α-cristobalite SiO2(101) with 4.9 single silanols per nm², band of the bend of OH bonded to Si (one mode per cell) at the reacting site after the step O-H* + HfCp(NMe2)3 → O-Hf(NMe2)3* + CpH, 1.6 nm² cell by PBEsol (remark: not checked against measurements; the product may have lower forms; rough, from few k-points) => infrared intensity (per cell, summed over both in-plane directions) 21 km/mol
Ru(0001), with a quarter layer of O in hcp hollows (2×2), band of the wag of CH2 bonded to C and Ru (mixed with the bend of CH bonded to two C and Pt; one mode per cell) at the reacting site after the step Pt(MeCp)Me3 → C9H15Pt* + H* (Pt(MeCp)Me3 dissociates at a C-H bond of the ring's methyl), 1.0 nm² cell by r2SCAN+rVV10 (remark: not checked against measurements; the product may have lower forms) => infrared intensity (per cell, field normal to the surface) 1.9 km/mol
Si(100)-(2×1), with one H on each dimer atom, band of the antisymmetric Si-O stretch of O bonded to C and Si (mixed with the O-C stretch of CH3 bonded to O; one mode per cell) at the reacting site after the step Si-H* + Si(nPr)(OMe)3 → Si-Si(nPr)(OMe)2* + MeOH, 1.2 nm² cell by r2SCAN+rVV10 (remark: not checked against measurements; the product may have lower forms) => infrared intensity (per cell, field normal to the surface) 8.7 km/mol
β-Si<sub>3</sub>N<sub>4</sub>(0001) with 6.0 NH<sub>2</sub>/nm² and 6.0 NH/nm², band of the rock of CH2 bonded to C and N (mixed with the rock of CH3 bonded to C; the lower in wavenumber of 2 such; one mode per cell) at the reacting site after the step N-Hf(NH2)(NEtMe)2* + NH3 → N-Hf(NH2)2(NEtMe)* + HNEtMe (earlier: Hf(NEtMe)4 binds at N-H and loses NEtMe as HNEtMe, then NH3 replaces the grafted group's NEtMe with NH2, releasing HNEtMe), 1.5 nm² supercell by r2SCAN+rVV10 (remark: not checked against measurements; the product may have lower forms) => infrared intensity (per cell, field normal to the surface) 1.4 km/mol
amorphous InGaZnO<sub>4</sub> surface model (OH coverage = 6.9 nm⁻²), band of the bend of OH bonded to Ga and Hf (the higher in wavenumber of 2 such; one mode per cell) at the reacting site after the step O-H* + HfCl4 → O-HfCl3* + HCl, 1.2 nm² supercell by PBEsol (remark: not checked against measurements; one small patch, and a learned potential made the glass; the product may have lower forms) => infrared intensity (per cell, field normal to the surface) 94 km/mol